Computed values

amorphous ternary oxide containing gallium and zinc in a mole ratio of 5 to 1, Ga atom (bonded to 5 O; 2.08 Å from the defect) at an O vacancy with one H 3.9 Å away (charge -1; as H on metal; the missing O was bonded to 2 Ga and 2 Zn; the metals nearest to the vacant site are Ga at 1.4 Å, Ga at 1.7 Å, Ga at 2.1 Å, Ga at 3.0 Å and Ga at 3.6 Å) by HSE06 on r2SCAN geometries (remark: such values missed their lab check; a learned potential made the glass; metals trap two of the electrons) => gallium-71 quadrupolar coupling C_Q -20.0 MHz
amorphous ternary oxide containing gallium and zinc in a mole ratio of 2 to 1, Ga atom (bonded to 4 O; 2.82 Å from the defect) at an O vacancy holding two H (charge 0; as two H on metals; the missing O was bonded to 3 Ga; nearest metals Ga at 1.8 Å, Ga at 2.1 Å, Ga at 2.2 Å, Zn at 3.4 Å and Ga at 3.5 Å) by DFT (r2SCAN) (remark: such values missed their lab check; a learned potential made the glass; the sign means little, as η is near 1) => gallium-71 quadrupolar coupling C_Q 5.3 MHz, EFG tensor asymmetry 0.95
amorphous ternary oxide containing indium and gallium in a mole ratio of 1 to 5, Ga atom (bonded to 4 O; 2.75 Å from the defect) at interstitial H (charge +1; as a hydroxyl; nearest metals Ga at 2.4 Å, Ga at 2.5 Å, Ga at 2.7 Å, Ga at 2.7 Å and In at 3.5 Å) by HSE06 on r2SCAN geometries (remark: such values missed their lab check; a learned potential made the glass; includes a lasting rearrangement of the glass) => gallium-71 quadrupolar coupling C_Q -16.6 MHz
amorphous ternary oxide containing indium and gallium in a mole ratio of 1 to 2, Ga atom (bonded to 4 O; to 5 O without the defect; 2.40 Å from the defect) at an O vacancy (charge 0; the missing O was bonded to 1 In and 2 Ga; nearest metals Ga at 1.5 Å, In at 1.9 Å, Ga at 2.4 Å, In at 3.2 Å and Ga at 3.6 Å) by LAK on r2SCAN geometries (remark: such values missed their lab check; a learned potential made the glass) => gallium-71 quadrupolar coupling C_Q 20.1 MHz